We ran LDA on a neutral Al-on-P antisite in Al4PAs3 (I-42m) (64-atom cell) (remark: doubtful: the moment doesn't fit the electron count, so bands are partly filled on this k-mesh) and found that its net spin moment of the cell is 1.775 μB and its largest spin moment on one atom is 0.509 μB.
We ran HSE06 on substitutional Sn on the In site (site 1 of 7) in In7N2PAs4 (Imm2, No. 44) (doped with 7.14% tin) (remark: doubtful) and found that its net spin moment of the cell is 0.000 μB and its largest spin moment on one atom is 0.000 μB.
We ran r2SCAN on substitutional Co on the Ti site in tetragonal SrTiO3 (I4/mcm, No. 140) (1 out of 8) and found that its net spin moment of the cell is 5 μB and its largest spin moment on one atom is 3.266 μB.
When substitutional Al on the Co site (site 2 of 3) in La2Co3RuGe4 (C222, No. 21) (1 out of 9) is calculated with PBEsol (remark: doubtful), the net spin moment of the cell is 2.543 μB.
We ran PBEsol on a neutral Ti antisite on the Mn site in MnB2TiO6 (R-3, No. 148) (40-atom host supercell) and found that its net spin moment of the cell is 17 μB and its largest spin moment on one atom is 4.202 μB.
We ran r2SCAN on substitutional Zn on the Co site in Sc3Co2Pd (P4/mmm, No. 123) (1 out of 8) (remark: doubtful) and found that its net spin moment of the cell is 3.213 μB.
We ran PBEsol on a neutral native Ag interstitial in CsAg3F6 (P1, No. 1) (30-atom host supercell) (remark: doubtful: the moment doesn't fit the electron count, so bands are partly filled on this k-mesh) and found that its net spin moment of the cell is 0.657 μB and its largest spin moment on one atom is 0.251 μB.
We ran vdW-DF2 on substitutional Si on the Ga site in In5GaP2As4 (P3m1, No. 156) (1 out of 4) (remark: doubtful: the moment doesn't fit the electron count, so bands are partly filled on this k-mesh) and found that its net spin moment of the cell is 0.556 μB and its largest spin moment on one atom is 0.130 μB.
We ran PBEsol on Cd substituting for Al (site 2 of 2) in GaAl3N4 (P-4m2) (1 in 24) and found that its net spin moment of the cell is 1 μB and its largest spin moment on one atom is 0.146 μB.
We ran PBEsol on a neutral vacant Al site in SrAl2Te4 (Cccm, No. 66) (28-atom host supercell) (remark: doubtful) and found that its net spin moment of the cell is 0.331 μB and its largest spin moment on one atom is 0.079 μB.
We ran HSE06 on substitutional Ca on the Pd site in L12 FePd3 (1 out of 24) (remark: doubtful) and found that its net spin moment of the cell is 35.58 μB.
When substitutional Zr on the Bi site in mullite-type Bi2Al4O9 (1 out of 4) is calculated with r2SCAN, the net spin moment of the cell is 1 μB and the largest spin moment on one atom is 0.235 μB.
We ran r2SCAN+D3(BJ)-ATM on a neutral vacant In site in YInSe3 (P3m1, No. 156) (35-atom host supercell) (remark: doubtful) and found that its net spin moment of the cell is 0.250 μB and its largest spin moment on one atom is 0.085 μB.
When substitutional Se on the Cl site in ThNCl (P4/nmm, No. 129) (1 out of 16) is calculated with PBEsol (remark: doubtful: the moment doesn't fit the electron count, so bands are partly filled on this k-mesh), the net spin moment of the cell is 0.586 μB and the largest spin moment on one atom is 0.071 μB.
When a neutral H interstitial in seligmannite (CuPbAsS3) (24-atom host supercell) is calculated with SCAN+rVV10, the net spin moment of the cell is 1 μB and the largest spin moment on one atom is 0.313 μB.
We ran r2SCAN+D3(BJ)-ATM on substitutional Rh on the Ge site in lithium niobate-type ZnGeO3 (1 out of 8) and found that its net spin moment of the cell is 1 μB and its largest spin moment on one atom is 0.543 μB.
We ran vdW-DF2 on substitutional Y on the Ti site (13-fold site) in Ti2Fe3As2 (R3m, No. 160) (doped with 25% yttrium) (remark: doubtful: the moment doesn't fit the electron count, so bands are partly filled on this k-mesh) and found that its net spin moment of the cell is 3.737 μB and its largest spin moment on one atom is 1.986 μB.
We ran GAM on Mo substituting for Pd (site 3 of 3) in vysotskite (PdS) (P42/m) (1 in 16) and found that its net spin moment of the cell is 3.926 μB and its largest spin moment on one atom is 2.833 μB.
We ran PBEsol+SOC on a neutral N vacancy (site 3 of 3) in K2FeCuC6N6 (P-1) (32-atom cell) and found that its net spin moment of the cell is 0.998 μB, its largest spin moment on one atom is 0.471 μB and its largest orbital moment on one atom, in size is 0.078 μB.
When Ge substituting for W in D019 WCo3 (P63/mmc) (1 in 6) is calculated with BEEF-vdW (remark: doubtful), the net spin moment of the cell is 6.133 μB.
We ran PBE0 on substitutional Ru on the S site in beta-GaS (P63/mmc, No. 194) (1 out of 16) and found that its net spin moment of the cell is 2 μB and its largest spin moment on one atom is 1.928 μB.
We ran AM05 on a neutral Al-on-As antisite (site 2 of 4) in Al7P3As4 (R3m) (56-atom cell) (remark: doubtful) and found that its net spin moment of the cell is 0.222 μB and its largest spin moment on one atom is 0.019 μB.
When Ni substituting for Fe in MnZnFe4O8 (F-43m) (1 in 8) is calculated with r2SCAN+rVV10, the net spin moment of the cell is 46 μB and the largest spin moment on one atom is 4.081 μB.
When a neutral Se antisite on the Co site in MnCo3Se4 (P-43m, No. 215) (32-atom host supercell) is calculated with HSE06 (remark: doubtful), the net spin moment of the cell is 7 μB and the largest spin moment on one atom is 4.192 μB.